First-principles data

Q: What does scalar-relativistic MP2 give for the O–Os pair (neutral atoms, isolated) (lowest electronic state found, relative to the separate atoms) (remark: not checked against measurements)?
A: The interaction energy at a separation of 0.2 Å is 9483.3 eV, the interaction energy at a separation of 0.3 Å is 3777.1 eV, the interaction energy at a separation of 0.35 Å is 2514.5 eV, the interaction energy at a separation of 0.4 Å is 1731.5 eV, the interaction energy at a separation of 0.45 Å is 1230.2 eV and the interaction energy at a separation of 0.5 Å is 893.6 eV.

Task: estimate the scalar-relativistic MP2 result for the Rb–La pair (neutral atoms, isolated) (lowest electronic state found, relative to the separate atoms) (remark: not checked against measurements).
Answer: interaction energy at a separation of 0.9 Å 395.5 eV, interaction energy at a separation of 1 Å 268.1 eV, interaction energy at a separation of 1.1 Å 185.9 eV, interaction energy at a separation of 1.2 Å 130.0 eV, interaction energy at a separation of 1.3 Å 91.86 eV and interaction energy at a separation of 1.4 Å 65.45 eV

Task: estimate the scalar-relativistic r²SCAN result for the K–Mo pair (neutral atoms, isolated) (lowest electronic state found, relative to the separate atoms) (remark: not checked against measurements).
Answer: interaction energy at a separation of 2 Å 3.060 eV, interaction energy at a separation of 2.2 Å 1.581 eV, interaction energy at a separation of 2.4 Å 0.727 eV, interaction energy at a separation of 2.6 Å 0.186 eV, interaction energy at a separation of 2.8 Å -0.156 eV and interaction energy at a separation of 3 Å -0.362 eV

Q: What does scalar-relativistic PBE0 give for an isolated pair of neutral Cr and Ba atoms (lowest electronic state found, relative to the separate atoms) (remark: not checked against measurements)?
A: The interaction energy at a separation of 0.3 Å is 8311.6 eV, the interaction energy at a separation of 0.35 Å is 5618.4 eV, the interaction energy at a separation of 0.4 Å is 3957.5 eV, the interaction energy at a separation of 0.45 Å is 2841.9 eV, the interaction energy at a separation of 0.5 Å is 2040.0 eV and the interaction energy at a separation of 0.6 Å is 1098.8 eV.

Q: What does scalar-relativistic MP2 give for an isolated pair of neutral Mn and I atoms (lowest electronic state found, relative to the separate atoms) (remark: not checked against measurements)?
A: The interaction energy at a separation of 2.2 Å is -1.486 eV.

Q: What does scalar-relativistic Hartree-Fock give for the Mn–Bi pair (neutral atoms, isolated) (lowest electronic state found, relative to the separate atoms) (remark: not checked against measurements)?
A: The interaction energy at a separation of 0.8 Å is 494.3 eV and the interaction energy at a separation of 0.9 Å is 314.9 eV.

Q: What does scalar-relativistic MP2 give for the O–Xe pair (neutral atoms, isolated) (lowest electronic state found, relative to the separate atoms) (remark: not checked against measurements)?
A: The interaction energy at a separation of 1.8 Å is 0.376 eV, the interaction energy at a separation of 2 Å is 0.535 eV, the interaction energy at a separation of 2.2 Å is 0.897 eV, the interaction energy at a separation of 2.4 Å is 0.475 eV, the interaction energy at a separation of 2.6 Å is 0.228 eV and the interaction energy at a separation of 2.8 Å is 0.095 eV.

Q: What does scalar-relativistic PBE0 give for the Ti–Pd pair (neutral atoms, isolated) (lowest electronic state found, relative to the separate atoms) (remark: not checked against measurements)?
A: The interaction energy at a separation of 0.6 Å is 971.8 eV, the interaction energy at a separation of 0.7 Å is 541.7 eV, the interaction energy at a separation of 0.8 Å is 309.4 eV, the interaction energy at a separation of 0.9 Å is 183.4 eV, the interaction energy at a separation of 1 Å is 111.8 eV and the interaction energy at a separation of 1.1 Å is 68.67 eV.

Task: estimate the scalar-relativistic LDA result for the Na–Mn pair (neutral atoms, isolated) (lowest electronic state found, relative to the separate atoms) (remark: not checked against measurements).
Answer: interaction energy at a separation of 1 Å 52.30 eV, interaction energy at a separation of 1.1 Å 33.75 eV, interaction energy at a separation of 1.2 Å 21.93 eV, interaction energy at a separation of 1.3 Å 14.40 eV, interaction energy at a separation of 1.4 Å 9.592 eV and interaction energy at a separation of 1.5 Å 6.442 eV

Task: estimate the scalar-relativistic LDA result for the La–Pt pair (neutral atoms, isolated) (lowest electronic state found, relative to the separate atoms) (remark: not checked against measurements).
Answer: interaction energy at a separation of 0.9 Å 527.5 eV, interaction energy at a separation of 1 Å 322.3 eV and interaction energy at a separation of 1.1 Å 196.6 eV

Task: estimate the scalar-relativistic r²SCAN result for the Al–Tl pair (neutral atoms, isolated) (lowest electronic state found, relative to the separate atoms) (remark: not checked against measurements).
Answer: interaction energy at a separation of 0.25 Å 9877.8 eV, interaction energy at a separation of 0.3 Å 6345.0 eV, interaction energy at a separation of 0.35 Å 4282.3 eV, interaction energy at a separation of 0.4 Å 2993.5 eV, interaction energy at a separation of 0.45 Å 2137.6 eV and interaction energy at a separation of 0.5 Å 1553.7 eV

Task: estimate the scalar-relativistic MP2 result for the C–Lu pair (neutral atoms, isolated) (lowest electronic state found, relative to the separate atoms) (remark: not checked against measurements; less sure, as one determinant describes the pair poorly).
Answer: interaction energy at a separation of 1.3 Å 6.056 eV

Q: What does scalar-relativistic r²SCAN give for an isolated pair of neutral Pd and Cs atoms (lowest electronic state found, relative to the separate atoms) (remark: not checked against measurements)?
A: The interaction energy at a separation of 0.8 Å is 697.8 eV, the interaction energy at a separation of 0.9 Å is 443.3 eV, the interaction energy at a separation of 1 Å is 278.4 eV, the interaction energy at a separation of 1.1 Å is 174.6 eV, the interaction energy at a separation of 1.2 Å is 109.8 eV and the interaction energy at a separation of 1.3 Å is 69.29 eV.

Task: estimate the scalar-relativistic r²SCAN result for an isolated pair of neutral Ge and Y atoms (lowest electronic state found, relative to the separate atoms) (remark: not checked against measurements).
Answer: interaction energy at a separation of 1.3 Å 42.68 eV, interaction energy at a separation of 1.4 Å 27.79 eV, interaction energy at a separation of 1.5 Å 17.89 eV, interaction energy at a separation of 1.6 Å 11.26 eV, interaction energy at a separation of 1.8 Å 3.631 eV and interaction energy at a separation of 2 Å 0.004 eV

Task: estimate the scalar-relativistic CCSD(T) result for the Cd–Xe pair (neutral atoms, isolated) (lowest electronic state found, relative to the separate atoms) (remark: not checked against measurements).
Answer: interaction energy at a separation of 2.6 Å 1.379 eV, interaction energy at a separation of 2.8 Å 0.796 eV, interaction energy at a separation of 3 Å 0.452 eV, interaction energy at a separation of 3.25 Å 0.211 eV, interaction energy at a separation of 3.5 Å 0.087 eV and interaction energy at a separation of 3.75 Å 0.026 eV

Task: estimate the scalar-relativistic r²SCAN result for the Si–Ar pair (neutral atoms, isolated) (lowest electronic state found, relative to the separate atoms) (remark: not checked against measurements).
Answer: interaction energy at a separation of 2.8 Å -0.020 eV

Q: What does scalar-relativistic Hartree-Fock give for the Cu–Rb pair (neutral atoms, isolated) (lowest electronic state found, relative to the separate atoms) (remark: not checked against measurements)?
A: The interaction energy at a separation of 0.6 Å is 969.1 eV, the interaction energy at a separation of 0.7 Å is 550.4 eV, the interaction energy at a separation of 0.8 Å is 310.1 eV, the interaction energy at a separation of 0.9 Å is 183.6 eV, the interaction energy at a separation of 1 Å is 113.8 eV and the interaction energy at a separation of 1.1 Å is 73.07 eV.

Task: estimate the scalar-relativistic LDA result for an isolated pair of neutral Ru and W atoms (lowest electronic state found, relative to the separate atoms) (remark: not checked against measurements; lacks spin-orbit coupling, which matters here).
Answer: interaction energy at a separation of 1.1 Å 126.6 eV, interaction energy at a separation of 1.2 Å 73.12 eV, interaction energy at a separation of 1.3 Å 40.13 eV, interaction energy at a separation of 1.4 Å 19.95 eV, interaction energy at a separation of 1.5 Å 7.754 eV and interaction energy at a separation of 1.6 Å 0.571 eV

Task: estimate the scalar-relativistic ωB97M-V result for the K–Se pair (neutral atoms, isolated) (lowest electronic state found, relative to the separate atoms) (remark: not checked against measurements).
Answer: interaction energy at a separation of 1.8 Å 4.714 eV, interaction energy at a separation of 2 Å 1.098 eV, interaction energy at a separation of 2.2 Å -0.827 eV and interaction energy at a separation of 2.4 Å -1.783 eV

Task: estimate the scalar-relativistic CCSD(T) result for an isolated pair of neutral Cl and Sr atoms (lowest electronic state found, relative to the separate atoms) (remark: not checked against measurements).
Answer: interaction energy at a separation of 0.7 Å 446.1 eV, interaction energy at a separation of 0.8 Å 294.5 eV, interaction energy at a separation of 0.9 Å 197.5 eV, interaction energy at a separation of 1 Å 131.7 eV, interaction energy at a separation of 1.1 Å 88.30 eV and interaction energy at a separation of 1.2 Å 60.19 eV

Task: estimate the scalar-relativistic CCSD(T) result for the Cr–Zn pair (neutral atoms, isolated) (lowest electronic state found, relative to the separate atoms) (remark: not checked against measurements).
Answer: interaction energy at a separation of 2.2 Å 0.345 eV and interaction energy at a separation of 2.4 Å -0.061 eV

Q: What does scalar-relativistic CCSD(T) give for the B–Cd pair (neutral atoms, isolated) (lowest electronic state found, relative to the separate atoms) (remark: not checked against measurements)?
A: The interaction energy at a separation of 0.9 Å is 65.62 eV, the interaction energy at a separation of 1 Å is 41.99 eV, the interaction energy at a separation of 1.1 Å is 27.57 eV, the interaction energy at a separation of 1.2 Å is 18.42 eV, the interaction energy at a separation of 1.3 Å is 12.41 eV and the interaction energy at a separation of 1.4 Å is 8.372 eV.

Task: estimate the scalar-relativistic MP2 result for the V–Sr pair (neutral atoms, isolated) (lowest electronic state found, relative to the separate atoms) (remark: not checked against measurements).
Answer: interaction energy at a separation of 1.6 Å 9.355 eV and interaction energy at a separation of 2.4 Å 0.672 eV

Q: What does scalar-relativistic Hartree-Fock give for an isolated pair of neutral Cl and Tc atoms (lowest electronic state found, relative to the separate atoms) (remark: not checked against measurements)?
A: The interaction energy at a separation of 2 Å is -1.535 eV.

Q: What does scalar-relativistic r²SCAN give for the Cr–Fe pair (neutral atoms, isolated) (lowest electronic state found, relative to the separate atoms) (remark: not checked against measurements)?
A: The interaction energy at a separation of 0.5 Å is 1073.9 eV, the interaction energy at a separation of 0.6 Å is 536.6 eV, the interaction energy at a separation of 0.7 Å is 284.9 eV, the interaction energy at a separation of 0.8 Å is 160.1 eV, the interaction energy at a separation of 0.9 Å is 91.93 eV and the interaction energy at a separation of 1 Å is 52.25 eV.

Q: What does scalar-relativistic r²SCAN give for the Sn–Re pair (neutral atoms, isolated) (lowest electronic state found, relative to the separate atoms) (remark: not checked against measurements; lacks spin-orbit coupling, which matters here)?
A: The interaction energy at a separation of 1.1 Å is 185.6 eV, the interaction energy at a separation of 1.2 Å is 121.3 eV, the interaction energy at a separation of 1.3 Å is 79.70 eV, the interaction energy at a separation of 1.4 Å is 52.53 eV, the interaction energy at a separation of 1.5 Å is 34.38 eV and the interaction energy at a separation of 1.6 Å is 22.12 eV.

Task: estimate the scalar-relativistic LDA result for the Ag–Hg pair (neutral atoms, isolated) (lowest electronic state found, relative to the separate atoms) (remark: not checked against measurements).
Answer: interaction energy at a separation of 0.4 Å 8300.5 eV, interaction energy at a separation of 0.45 Å 5783.7 eV, interaction energy at a separation of 0.5 Å 4159.2 eV, interaction energy at a separation of 0.6 Å 2307.1 eV, interaction energy at a separation of 0.7 Å 1329.2 eV and interaction energy at a separation of 0.8 Å 784.4 eV

Task: estimate the scalar-relativistic PBE0 result for the F–Hg pair (neutral atoms, isolated) (lowest electronic state found, relative to the separate atoms) (remark: not checked against measurements).
Answer: interaction energy at a separation of 0.25 Å 6955.4 eV, interaction energy at a separation of 0.3 Å 4472.4 eV, interaction energy at a separation of 0.35 Å 3005.2 eV, interaction energy at a separation of 0.4 Å 2101.4 eV, interaction energy at a separation of 0.45 Å 1510.1 eV and interaction energy at a separation of 0.5 Å 1102.9 eV

Task: estimate the scalar-relativistic LDA result for the Cl–Cu pair (neutral atoms, isolated) (lowest electronic state found, relative to the separate atoms) (remark: not checked against measurements).
Answer: interaction energy at a separation of 1.1 Å 34.96 eV, interaction energy at a separation of 1.2 Å 20.40 eV, interaction energy at a separation of 1.3 Å 10.84 eV, interaction energy at a separation of 1.4 Å 4.606 eV, interaction energy at a separation of 1.5 Å 0.630 eV and interaction energy at a separation of 1.6 Å -1.825 eV

Q: What does scalar-relativistic LDA give for the Na–Ni pair (neutral atoms, isolated) (lowest electronic state found, relative to the separate atoms) (remark: not checked against measurements)?
A: The interaction energy at a separation of 0.15 Å is 10405.4 eV, the interaction energy at a separation of 0.2 Å is 5922.4 eV, the interaction energy at a separation of 0.25 Å is 3745.8 eV, the interaction energy at a separation of 0.3 Å is 2503.2 eV, the interaction energy at a separation of 0.35 Å is 1678.3 eV and the interaction energy at a separation of 0.4 Å is 1154.6 eV.

Q: What does scalar-relativistic LDA give for the Ti–W pair (neutral atoms, isolated) (lowest electronic state found, relative to the separate atoms) (remark: not checked against measurements)?
A: The interaction energy at a separation of 0.3 Å is 9109.8 eV, the interaction energy at a separation of 0.35 Å is 6071.6 eV, the interaction energy at a separation of 0.4 Å is 4142.0 eV, the interaction energy at a separation of 0.45 Å is 2885.7 eV, the interaction energy at a separation of 0.5 Å is 2061.7 eV and the interaction energy at a separation of 0.6 Å is 1120.8 eV.

Q: What does scalar-relativistic LDA give for the Sb–W pair (neutral atoms, isolated) (lowest electronic state found, relative to the separate atoms) (remark: not checked against measurements; lacks spin-orbit coupling, which matters here)?
A: The interaction energy at a separation of 1.1 Å is 184.5 eV, the interaction energy at a separation of 1.2 Å is 120.2 eV, the interaction energy at a separation of 1.3 Å is 78.64 eV, the interaction energy at a separation of 1.4 Å is 51.26 eV, the interaction energy at a separation of 1.5 Å is 33.04 eV and the interaction energy at a separation of 1.6 Å is 20.27 eV.